Calculated properties

Task: estimate the HSE06 result for the nitrogen–vacancy pair in Ge (at the measured lattice, charge 0, spin 1/2, about Cs symmetry, nucleus: Ge with 3 Ge at 2.45 to 2.47 Å, with the most spin) (remark: probably depends on the cell's size; sensitive to the k-mesh; rough, as it's sensitive to the k-mesh; the isotropic part lacks core polarization).
Answer: isotropic component of the germanium-73 hyperfine tensor -172 MHz and uniaxial part (A∥ − A$_{iso}$)/2 of the Ge-73 hyperfine tensor -16.5 MHz